{"formula": "BeSnPAs", "sg": "I212121", "case": "Nb substituting for Sn, 1 in 8", "xc": "r2SCAN+D3(BJ)-ATM", "total magnetic moment per cell [μ_B]": 1, "largest local spin magnetic moment μ_spin [μ_B]": 0.609}
{"formula": "orthorhombic MoTiW2Si4", "sg": "Pmm2", "case": "Nb_{W} center (site 3 of 4), 1 in 8", "xc": "r2SCAN meta-GGA", "a-axis length [angstrom]": 3.145, "cell length b [angstrom]": 7.478, "c-axis lattice parameter [angstrom]": 10.08, "mean dopant-site bond length (CN = 6) [angstrom]": 2.621, "atomic volume change ΔΩ/Ω0 [%]": 0.248}
{"formula": "MnCoGa2", "sg": "I4/mmm", "case": "neutral Mn vacancy, 32-atom cell, from the pure elements", "xc": "r2SCAN meta-GGA", "remark": "doubtful: it relaxed to a cell whose proportions differ from the given one's by over 8%", "formation energy [eV]": 0.74}
{"formula": "rhombohedral Sc2CF2", "sg": "R-3m", "case": "2D slab, 1 layer", "xc": "HSE06+BSE", "binding energy Eb of the lowest-energy direct exciton [eV]": 0.842, "excitation energy of the lowest-lying bright excitonic state [eV]": 1.499}
{"formula": "rhombohedral AlGa2CrO6", "sg": "R3", "case": "neutral Al_{Cr} center, 40-atom cell", "xc": "r2SCAN meta-GGA", "average outward displacement of the defect's nearest neighbors [angstrom]": -0.055, "maximum host-atom displacement [angstrom]": 0.065}
{"formula": "trigonal MoSi7C8", "sg": "P3m1", "case": "B_{C} center (site 2 of 8), 12.5% B", "xc": "PBEsol+DMFT", "maximum PM-phase persistent d-shell moment [μ_B]": 0.116, "largest instantaneous d-shell moment m_inst [μ_B]": 1.737}
{"formula": "monoclinic InScCS", "sg": "P2/m", "xc": "r2SCAN meta-GGA", "cell volume per atom [Å3/atom]": 16.1}
{"formula": "tetragonal Mn5WTa4", "sg": "P4/mmm", "xc": "DFT (PBEsol)", "cell volume per atom [Å3/atom]": 13.7}